Within r2SCAN meta-GGA, monoclinic CrCu47Sn16 in Cm, monoclinic is found to have an elastic shear modulus of 48 GPa and a Young's modulus (Y) of 128 GPa.